Simulation summary

We ran r²SCAN on r²SCAN+rVV10 geometries on an N atom (in C6H19HfN3; bonded to H, 2 C and Hf; donating an H bond to O) of reacted Hf(NMe2)4 (split into C6H19HfN3 (with H from the slab, on Hf and O) and C2H7N (with H from the slab, with no bond to the surface)) on hydroxylated m-HfO2(-111) with 2.3 terminal OH, 2.3 bridging OH and 2.3 H2O per nm² (adsorbed at an areal density of 0.76/nm²) (remark: other products may be lower) and found that its ground-state Bader charge of N is -1.22 e, its Bader charge on N in the core-hole state, including the charge of the hole is -1.20 e and its adsorbate's uptake of Bader electrons in response to core ionisation (overstates the charge transfer) is 0.18.

We ran r²SCAN on r²SCAN+rVV10 geometries on a surface N atom (bonded to 3 Al, and to Hf of the adsorbate; 0.2 Å above the adsorbate-free surface's top heavy atom; one of 2 alike) beside reacted HfCp(NMe2)3 (split into C9H17HfN2 (on Al and N) and C2H6N (on Al)) on bare AlN(10-10) surface (adsorbed at an areal density of 0.59/nm²) (remark: other products may be lower) and found that its ground-state Bader charge of N is -2.21 e, its Bader charge on N in the core-hole state, including the charge of the hole is -1.68 e and its range of initial-state N 1s core-level shifts among like atoms (max − min) is 0.24 eV.